- orthorhombic Ge₃SeTe₂ (Pmmn, No. 59): DFT-r2SCAN cell volume per atom 25.9 Å³/atom
- VGe (P213): r2SCAN+SOC near-Fermi-level density of states (DOS, window half-width ≈ 0.2 eV) 0.489 states/eV per atom
- ordered SnSe₀.₅Te₀.₅, 2D slab, +2% biaxial strain in its plane: GW (G₀W₀@r2SCAN) calculated electronic band gap 1.92 eV
- Nb2W5 (R-3m): MACE-MPA-0 (machine-learned potential) bulk modulus K 324 GPa
- trigonal Zr₃S₂Se₂Te₂ (P-3m1, No. 164), P-3m1 order with 17% unlike pairs: rev-vdW-DF2 near-Fermi-level density of states (DOS, window half-width ≈ 0.4 eV) 0.294 states/eV per atom, E − E(P3m1 order, 33% unlike pairs) 1.807 meV atom⁻¹
- monoclinic Na₂Co₂TeO₆: DFT-r2SCAN magnetization M 0.55 Bohr magnetons per atom
- TaGe2 (Pnma), +1% uniaxial strain along [100]: HISS calculated electronic band gap 0.00 eV; vs lab value: unstrained TaGe2 (C40, P6222): band gap = 0 eV (a metal, no gap)
- monoclinic C₂H₆Cu (P2₁/c, No. 14): DFT (LDA) near-Fermi-level density of states (DOS, window half-width ≈ 0.4 eV) 0.084 states/eV per atom
- monoclinic KBiSTe (Cm, No. 8): DFT-HSE06 (remark: doubtful: a label or description may not fit the structure that was computed) calculated electronic band gap 1.26 eV
- triclinic C₁₈H₁₀F₃NO₆S₄ (P-1, No. 2), at 2 GPa: DFT (LDA) electron effective mass m* 5.54 mₑ
- monoclinic V₃GaO₈ (Cm, No. 8), spins ferromagnetic: SCAN (remark: doubtful: it includes the strain energy of another functional's geometry) ΔEf -2.49 eV/atom
- tetragonal Mg₂RuCu (P4/mmm, No. 123), +3% biaxial strain in the (110) plane: HISS cell volume per atom 15.4 Å³/atom